Simulation summary

Q: What does r2SCAN give for a (0001)-oriented rhombohedral LiFe6Ge4 surface in R-3m, #166 (LiGe2-terminated, with 3 Fe beneath and, on the other side, terminated by 3 Fe, with Ge beneath)?
A: The mean surface energy is 1.36 J/m² and the mean tensile surface stress averaged over directions is 1.4 N/m.

Q: What does r2SCAN give for the (010) face of orthorhombic Ag3(NO3)2(N3) in Cmc2_1, #36 (N-terminated, with NO4 beneath, from the bulk band edges)?
A: The ionization energy is 6.04 eV.

Q: What does r²SCAN+rVV10 give for the (201) face of monoclinic As2Se3 (diarsenic triselenide) in C2/m, #12 (Se-terminated, with Se and As beneath)?
A: The empty surface states below conduction bottom is 0.14 eV and the tensile surface stress averaged over directions is 0.2 N/m.

Q: What does DD-RSH-CAM give for Se on the Cl site in cubic Na3OCl in Pm-3m, #221 (remark: further charges may be stable)?
A: The transition level above valence band (0/-1) is 2.62 eV and the transition level below conduction band (0/-1) is 3.36 eV.